First-principles data

optB86b-vdW predicts that (NO2)8NbSb7F48 in Immm has a total magnetic moment per atom of 0.00 μB per atom. HSE gives Mg4GeN4 in P-1 a total magnetic moment per atom of 0.00 μB per atom. r2SCAN+rVV10 predicts that TlAgTe in Pnma has a total magnetic moment per atom of 0.00 μB per atom. r²SCAN gives Ta2GaB in P63/mmc a total magnetic moment per atom of 0.00 μB per atom.